Calculated properties

Task: estimate the PW6B95-D3(BJ)//ωB97X-D3(BJ) result for the gas-phase reaction Ru(cyclo[CHCHCHCHN])(EtCp) + Si(OH)3(Si(OH)3) → Ru(cyclo[CHCHCHCHN])(Si(OH)3) + Si(OH)3(cyclo[C(CH2CH3)CHCHCHCH]) (second reactant: a molecular model of an oxygen vacancy, which is an Si-Si bond; surface modeled: silica) (remark: not checked against measurements; the new group bends back onto the metal, which a surface may not allow).
Answer: H(products) − H(reactants) at 298 K 292.3 kJ mol⁻¹

Task: estimate the PBE0-D3(BJ)//ωB97X-D3(BJ) result for the gas-phase abstraction Rh(EtCp)(chd) + Br → Rh(cyclo[C(CH2CH2)CHCHCHCH])(chd) + HBr (chd: 1,3-cyclohexadiene) (remark: the same calculation in ωB97M-V missed its lab check on transition metals' reaction enthalpies).
Answer: H(products) − H(reactants) at 298 K 49.8 kJ mol⁻¹

Q: What does PW6B95-D3(BJ)//ωB97X-D3(BJ) give for SiBr₄ + HN(CH₃)₂ → SiBr₃N(CH₃)₂ + HBr (gas-phase protonolysis)?
A: The H(products) − H(reactants) at 298 K is 5.9 kJ mol⁻¹.

Task: estimate the r2SCAN-D4//ωB97X-D3(BJ) result for the gas-phase ligand-exchange reaction Al(C₂H₅)(CH₃)₂ + Zn(C₂H₅)₂ → Al(C₂H₅)₂(CH₃) + Zn(C₂H₅)(CH₃) (remark: not checked against measurements).
Answer: H(products) − H(reactants) at 298 K -1.6 kJ mol⁻¹

Q: What does r2SCAN-D4//ωB97X-D3(BJ) give for the gas-phase silylation SnCl2 + Si2Cl6 → Sn(SiCl3)Cl + SiCl4 (remark: not checked against measurements)?
A: The H(products) − H(reactants) at 298 K is 40.8 kJ mol⁻¹.

Q: What does ωB97M-V//ωB97X-D3(BJ) give for the gas-phase reaction Hf(MeCp)2(CH3)2 + Si(OH)(CH3)(OSiH3)2 → Hf(OSi(CH3)(OSiH3)2)(MeCp)2(CH3) + CH4 (second reactant: a molecular model of a silanol beside a methyl; surface modeled: a low-k organosilicate) (remark: not checked against measurements)?
A: The H(products) − H(reactants) at 298 K is -211.2 kJ mol⁻¹, the reaction Gibbs energy ΔrG at 100 °C and 1 bar is -183.1 kJ mol⁻¹, the reaction Gibbs energy ΔrG at 200 °C and 1 bar is -174.3 kJ mol⁻¹, the reaction Gibbs energy ΔrG at 300 °C and 1 bar is -165.2 kJ mol⁻¹ and the reaction Gibbs energy ΔrG at 400 °C and 1 bar is -155.8 kJ mol⁻¹.

Task: estimate the PBE0-D3(BJ)//ωB97X-D3(BJ) result for the gas-phase ligand-exchange reaction IrCl₃ + SiH₂I₂ → IrCl₂I + SiH₂ClI (remark: not checked against measurements; strong spin-orbit coupling is left out).
Answer: H(products) − H(reactants) at 298 K -65.8 kJ mol⁻¹

Q: What does CCSD(T)//ωB97X-D3(BJ) give for the gas-phase ligand-exchange reaction IrCl(CO)₃ + SiH(CH₃)₃ → IrH(CO)₃ + SiCl(CH₃)₃ (remark: not checked against measurements)?
A: The H(products) − H(reactants) at 298 K is -40.8 kJ mol⁻¹.